Calculated properties

Formula	Case	Theory	Remark	³¹P isotropic hyperfine interaction a_iso [MHz]	³¹P anisotropic hyperfine coupling constant b (A∥ = a + 2b) [MHz]
gallium phosphide GaP	gallium–phosphorus divacancy (V_{Ga}–V_{P}), charge -3, spin 1/2, about Cs symmetry, nucleus: P with 4 Ga at 2.35 to 2.41 Å, 2.41 Å from the atom with the most spin	PBEsol on HSE06 geometries	the isotropic part lacks core polarization; in a test radical the isotropic part was over 25% off the all-electron value	141	13.2